DFT results

## PbGe3Si2N8 (Pm), -2.4% uniaxial strain along [010]
PBE results
theoretical smallest direct gap: 1.089 eV

## 2H-WS2, uniaxial strain ∥ [11-20]: -2.25%
HSE06@PBE results
theoretical smallest direct gap: 2.416 eV
measured: unstrained WS2 (P63/mmc): smallest direct gap 1.98 eV (300 K, A exciton transition energy, exciton binding not added)

## Pb3Ti2SnO9 (P4mm), -0.75% (001) biaxial strain
PBE results
theoretical smallest direct gap: 2.330 eV

## Ge2Si (Pmn21), uniaxial strain ∥ [001]: -1.5%
HSE06 results
remark: doubtful: the step to a band edge, which was taken from another method's bands, may not hold here
theoretical smallest direct gap: 0.927 eV